Simulation summary

HISS run on wurtzite GaN, pair made of a Sn-on-Ga substitution and a S-on-N substitution (Sn_Ga–S_N), net spin moment: 0 μB for charge +2, 1 μB for charge +1, metastable defect configuration for charge +2 (remark: the pair isn't bound at some charges; such values missed their lab check) finished: energy released on relaxing charge state +2 from the equilibrium geometry of charge state +1 to its own = 1.03 eV, dimensionless Huang–Rhys coupling constant S for the defect relaxing in charge state +2 from its charge +1 geometry = 36, 1D effective phonon energy ħΩ, charge +2, +2/+1 CCD = 26 meV, 1D effective phonon energy ħΩ, charge +1, +2/+1 CCD = 27 meV, free-to-bound emission linewidth at 0 K (hole capture in charge state +1) = 0.44 eV
DD-PBE0 on HSE06 geometries run on corundum (Al₂O₃), pair made of a Mg-on-Al substitution and a C-on-Al substitution (Mg_Al–C_Al), charge +2, spin 1, about C1 symmetry, nucleus: Al with 6 O at 1.79 to 2.01 Å, 3.3 Å from the atom with the most spin finished: quadrupole coupling constant C_Q(²⁷Al) = -4.69 MHz, atomic spin population (Voronoi partitioning) = -0.009 electrons
HSE06 on r2SCAN geometries run on amorphous oxide of In and Zn in the atomic ratio 5:1, O atom (bonded to 2 In and 2 Zn; 3.75 Å from the defect) at an O vacancy holding one H (charge +1; as H on metal; the missing O was bonded to 3 In and 1 Zn; nearest metals In at 1.8 Å, In at 2.0 Å, Zn at 2.2 Å, In at 2.4 Å and In at 3.4 Å) (remark: such values missed their lab check; a learned potential made the glass; includes a lasting rearrangement of the glass) finished: ¹⁷O quadrupole coupling constant (C_Q) = 2.15 MHz
LAK on r2SCAN geometries run on amorphous In-Ga-Zn oxide (In:Ga:Zn = 1:4:1), Zn atom (bonded to 4 O; 2.72 Å from the defect) at interstitial H (charge -1; as H on metal; nearest metals Ga at 1.7 Å, Ga at 1.8 Å, Ga at 2.6 Å, Zn at 2.7 Å and In at 3.1 Å) (remark: such values missed their lab check; a learned potential made the glass; usually not the lowest form at this charge; the sign means little, as η is near 1) finished: ⁶⁷Zn quadrupolar coupling constant C_Q = 25.3 MHz
r2SCAN on r2SCAN+rVV10 geometries run on amorphous Si₄₀C₄₄H₆₀ (SiC:H, [H] = 42 at.%), reaction Si-C + CH3OH → Si-OCH3 + H-C of one molecule with one Si-C bond, one site picked for a low TS, d(Si–C) = 1.88 Å, CN(attacked Si) = 4 C, CN(leaving C) = 4 Si, ∠Si–C–Si = 85°, 119°, 137° to the bond (remark: not checked against measurements; the glass is a bond-switching model) finished: ΔE(free molecule + empty glass → pre-reaction complex) = 0.11 eV
r2SCAN+rVV10 run on bare Ru(0001), band of the umbrella of CH3 bonded to Al (one mode per cell) at the reacting site after the step AlMe3 → AlMe2* + Me*, 1.0 nm² cell (remark: not checked against measurements; the product may have lower forms) finished: infrared intensity per cell for polarization perpendicular to the surface = 8.6 km/mol
r2SCAN+rVV10 run on Y adatom on Zn(0001) (remark: this method missed its lab check on barriers) finished: lowest-barrier direction's hop activation energy = 0.536 eV
HSE06 on r2SCAN geometries run on amorphous In-Ga oxide (In:Ga = 3:1), In atom (bonded to 6 O; 3.60 Å from the defect) at an O vacancy holding one H (charge +1; as H on metal; the missing O was bonded to 3 In and 1 Ga; nearest metals In at 2.1 Å, In at 2.1 Å, Ga at 2.4 Å, In at 2.6 Å and In at 3.6 Å) (remark: such values missed their lab check, which had only other elements; a learned potential made the glass) finished: ¹¹⁵In C_Q = 226 MHz
r2SCAN+rVV10 run on α-cristobalite SiO2(101) with 4.9 single silanols per nm², reaction O-SiH2(NEt2)* + O3 → O-SiH(NEt2)(OOOH)* (oxidant's insertion; following O-H* + SiH2(NEt2)2 → O-SiH2(NEt2)* + HNEt2; the grafted Si is bonded to one O of the surface), 1.63 nm² cell (remark: not checked against measurements) finished: reactant adsorption energy (negative if bound) = -0.54 eV, ΔE_rxn from the separated reactants to the product = -3.67 eV, energy change from the separated reactants to the product, at the best site located = -3.99 eV
transition-state theory on RPBE//r2SCAN+rVV10 run on bare β-phase Si₃N₄ (0001) surface, reaction WF5* → WF4* + F* (further dissociation; following WF6 → WF5* + F*; the grafted W is bonded to three N of the surface), in-plane supercell area 1.50 nm² (remark: not checked against measurements; the starting surface has a lower form) finished: log10(k/s⁻¹) at 100 °C = 3.5, log10(k/s⁻¹) at 200 °C = 5.4, log10(k/s⁻¹) at 300 °C = 6.7, log10(k/s⁻¹) at 400 °C = 7.6
ωB97M-V//ωB97X-D3(BJ) run on gas-phase dissociation LaH(iPr)2⁻ (rearranged) → LaH(iPr) + iPr⁻ (remark: not checked against measurements) finished: E_diss at 0 K = 3.14 eV
transition-state theory with Eckart tunneling on PW6B95-D3(BJ)//ωB97X-D3(BJ) run on the gas-phase protolysis MoF5 + N2H4 → Mo(NH2NH)F4 + HF (remark: the same calculation in ωB97M-V missed its lab check on rates; overstated, as the saddle lies below the reactants) finished: decadic logarithm of the reaction rate constant in cm³ per molecule per second at 100 °C in the high-pressure limit = -10.0, decadic logarithm of the reaction rate constant in cm³ per molecule per second at 200 °C in the high-pressure limit = -11.0, decadic logarithm of the reaction rate constant in cm³ per molecule per second at 300 °C in the high-pressure limit = -11.7, decadic logarithm of the reaction rate constant in cm³ per molecule per second at 400 °C in the high-pressure limit = -12.1
ωB97M-V/C-PCM//B3LYP-D4 run on aqueous reaction SiF₃-N(SiH₃)₂ + OH⁻ (Si–N scission, SiN_x cluster model), 6 added explicit waters, c(etchant) = 1 mol/L, along the associative path (remark: this method missed its lab check; in ωB97M-V/SMD it lies below a neighboring minimum, so is no barrier from that side) finished: ΔG‡(TS2) with respect to the separated reactants for Si–O bond formation at 25 °C = -37.1 kJ/mol, G_rel of the 4th TS (Si–N bond-breaking step, 25 °C, separated reactants as reference) = -62.7 kJ/mol
r2SCAN run on interstitial O near the interface of amorphous Al2O3 on amorphous In3GaZn2O8, 2.4 Å into the amorphous In3GaZn2O8 from interface 1, bonded to 2 Ga + 1 O at charge +2, bonded to 2 Ga + 1 Zn at charge -2 (remark: one site in one model; the glass itself may hold the carrier; the defect moves or rebonds away from this site; the same calculation in HSE06 missed its lab check) finished: E(+1/0) − E_V, with E_V of amorphous In₃GaZn₂O₈ = 0.24 eV
HSE06 run on C_O-H complex near the a-Al₂O₃/a-InGaZn₄O₇ interface, 1.9 angstroms inside the InGaZn₄O₇ (amorphous) from interface 1 (remark: one site in one model) finished: net spin magnetic moment in charge state -1 = 0.00 μB
HSE06 run on unsaturated bond on a Si atom bonded to three other Si atoms, close to the interface of Al₂O₃ on Si(001), 0.5 Å into the Si from interface 2, the lower (001) face of Si against Al2O3, total charge 0, reaction: among the atoms of Si-Cl + H2O, a step that breaks Si-Cl, Al-O and O-H and forms Si-O, Al-Cl and O-H (remark: one path at one site in one model; a more direct path may be much lower; more than one step, with one saddle converged; not checked against measurements) finished: transition-state energy E_TS referenced to the isolated neutral passivated dangling bond and H₂O(g) = 0.88 eV
r2SCAN+rVV10//rev-vdW-DF2 run on CH₃CH(CH₃)NCHCHNC(CH₃)CH₃* → CH₃CH(CH₃)NCHCHNC(CH₂)CH₃* + H* on the Ni/Si-terminated NiSi(010) surface (lattice parameters b < a < c) (remark: the same calculation in rev-vdW-DF2 missed its lab check) finished: intrinsic activation energy of the surface step, from the adsorbed reactant = 0.92 eV
r2SCAN run on monoclinic HfO2 [P21/c], Al on Hf's site next to Sr on Hf's site, charge -3 finished: Bader partial charge q on one oxygen atom lying 4.0 Å from the defect center = -1.35 e, Bader partial charge q on one oxygen atom lying 4.3 Å from the defect center = -1.35 e
LAK on r2SCAN geometries run on a-InGaZnO₄ obtained at a quenching rate of 3 K ps⁻¹, Ga atom (bonded to 4 O and 1 H; to 4 O without the defect; 1.95 Å from the defect) at an O vacancy with one H 2.9 Å away (charge -1; as H on metal; the missing O was bonded to 3 In; the metals nearest to the vacant site are In at 1.9 Å, In at 1.9 Å, In at 2.0 Å, Zn at 2.9 Å and Ga at 3.5 Å) (remark: such values missed their lab check; a learned potential made the glass; metals trap two of the electrons, and in HSE06 such forms are almost never as stable as charge +1; includes a lasting rearrangement of the glass) finished: C_Q (e²qQ/h) of ⁷¹Ga = 6.2 MHz
harmonic transition-state theory on rev-vdW-DF2 run on *CO₂ → *CO + *O on Ir(211) predosed with oxygen to 9.1 atoms nm⁻², slab cell with a surface area of 1.09 nm² (remark: this method missed its lab check on clean surfaces' barriers; the layer has a lower arrangement that the search missed; the layer rearranges into a higher form than its reference, and a lower one may exist; the search may have missed a lower arrangement of the layer) finished: log10 k_fwd (s⁻¹) at 200 °C = -2.5, log10 k_fwd (s⁻¹) at 300 °C = -0.3, log10 k_fwd (s⁻¹) at 400 °C = 1.2, log10(reaction probability per collision from the gas) at 300 °C, site blocking by the layer ignored = -12.2
LAK on r2SCAN geometries run on amorphous mixed oxide of indium, gallium and zinc in the atomic proportions 2:1:3, Zn atom (bonded to 4 O at 1.93 to 2.10 Å), melt-quench model no. 3, without defects (remark: such values missed their lab check; a learned potential made the glass) finished: ⁶⁷Zn quadrupolar coupling constant C_Q = 18.7 MHz
LDA run on polar orthorhombic (Pca21) HfO2 with Y on 12.5% of the cation sites and compensating vacancies on 3.12% of the O sites, (111) film at -2% biaxial strain, one quasi-random Hf28Y4O62 cell, single domain, axis 1 the long one and 3 along the polarization as counted from fluorite (remark: not checked against measurements) finished: elastic constant C44 = 79 GPa, elastic constant C55 = 79 GPa, elastic constant C66 = 111 GPa
r2SCAN run on amorphous oxide of In and Zn in the atomic ratio 1:3, O atom (bonded to 1 In and 3 Zn; 3.63 Å from the defect) at interstitial H (charge +1; as a hydroxyl; nearest metals Zn at 2.3 Å, Zn at 2.4 Å, Zn at 2.5 Å, Zn at 2.8 Å and In at 3.3 Å) (remark: such values missed their lab check; a learned potential made the glass; includes a lasting rearrangement of the glass) finished: ¹⁷O quadrupole coupling constant (C_Q) = -1.07 MHz, η_Q = 0.56
r2SCAN on r2SCAN+rVV10 geometries run on P-3m1 HfS₂ doped with 1.7×10^21 cm^-3 Cl on S sites (5.56% substitution), bulk layered host at its undoped r2SCAN+rVV10 lattice constants, regularly spaced neutral dopants, without spin-orbit effects (remark: the same calculation in HSE06 missed its lab check) finished: cc component of the optical mass tensor for undoped host bands rigidly filled to the same electron density = 7.52 m_0, free-carrier optical mass for light polarized perpendicular to c (rigid-band host, equal electron concentration) = 0.497 m_0
HSE06 run on N on O's site near the interface of amorphous Al2O3 on amorphous InGa3Zn2O8, 0.2 Å into the amorphous InGa3Zn2O8 from interface 1, at a site bonded to 1 Al + 1 Ga + 1 Zn, Fermi level at the VBM of amorphous InGa3Zn2O8, against N2 molecules and O2 molecules (remark: one site in one model; a nearby site is lower; a lower state of another sort isn't counted; includes a wider rearrangement of the stack; not converged with the cell's size; not checked against measurements) finished: formation energy of the +3 charge state = -1.68 eV
binary-encounter-Bethe (BEB) theory on G0W0 levels//ωB97X-D3(BJ) run on gaseous GeFI, name: fluoroiodogermylene (remark: not checked against measurements) finished: total electron impact ionisation cross-section at 70 eV = 9.82 Å², total electron impact ionisation cross-section at 100 eV = 9.23 Å², total electron impact ionisation cross-section at 200 eV = 7.04 Å², total electron impact ionisation cross-section at 500 eV = 4.04 Å², total electron impact ionisation cross-section at 1000 eV = 2.43 Å²
spin-polarized r2SCAN+rVV10 on geometries relaxed without spin run on Pca2_1 Hf₀.₅Zr₀.₅O₂(001) ferroelectric capacitor with RuAl(110) top and bottom electrodes in short circuit, 8-cation-plane ordered film, CsCl-type RuAl strained to the film lattice, abrupt single-domain model, cubic fluorite as the zero of polarization, 1/2 N added for every outermost cation at the top interface, P directed toward it (remark: not checked against measurements; includes any change in the interface's reconstruction) finished: ΔE vs. the stoichiometric interface (ref. N₂, 0 K, uncorrected) = -1.42 eV per N added
r2SCAN run on amorphous oxide of Ga and Zn in the atomic ratio 1:5, Ga atom (with a share of the trapped electrons; neighbours O at 1.91, 1.93 and 2.00 Å; nearest metal Zn at 2.60 Å; 1.48 Å from the defect) at an O vacancy (charge 0; the missing O was bonded to 1 Ga and 2 Zn; nearest metals Ga at 1.5 Å, Zn at 1.5 Å, Zn at 2.2 Å, Zn at 3.2 Å and Zn at 3.6 Å) (remark: such values missed their lab check; a learned potential made the glass) finished: C_Q (e²qQ/h) of ⁷¹Ga = -20.9 MHz, η_Q = 0.56
r2SCAN-D4/SMD//B3LYP-D4 run on the aqueous oxidation of the Si-Si bond of SiH-Si at a corner of a ten-atom cage cut from silicon and capped with H, as on a (111) face (a cluster model of silicon) by H2O2 with F⁻, 3 further explicit waters, etchant at 1 mol/L, its parts already together, multistep oxidation (remark: this method missed its lab check) finished: largest free energy barrier at 25 °C measured from the reactants or any preceding minimum = 73.1 kJ/mol, lg(k/s⁻¹) per bond from Eyring theory at 25 °C and c(preassociated etchant) = 1 mol/L = 0.0
HSE06 on r2SCAN+rVV10 geometries run on B1-phase GaN with Be occupying 4.17% and Ge occupying 4.17% of cation sites, 0 GPa, Ga₄₄Be₂Ge₂N₄₈ quasirandom supercell, single configuration (remark: not checked against measurements) finished: VBM relative to wurtzite, aligned at the anions = 0.07 eV, CBO with respect to the wurtzite phase (anion-aligned, positive if higher than in wurtzite) = -1.26 eV
LDA run on anatase TiO₂ co-doped with 1 Y and 1 V on Ti sites per 16 formula units, relaxed to zero stress, lowest-energy configuration sampled, SG P1, axes as in ideal anatase, a ≤ b (remark: the same calculation in PBEsol on the r2SCAN+rVV10 structure missed its lab check) finished: clamped-ion permittivity ε_∞,a = 6.50, optical dielectric constant along the b axis = 6.70, high-frequency dielectric constant along c = 6.11
PBE0-D3(BJ)//ωB97X-D3(BJ) run on oxidative addition reaction Pt(CH₃)₂(CO)₂ + H₂O → PtH(CH₃)₂(OH)(CO)₂ in the gas phase (remark: the same calculation in ωB97M-V missed its lab check on transition metals' reaction enthalpies; the path may end in a higher isomer of the product) finished: Δ_rH(298 K) = 142.3 kJ/mol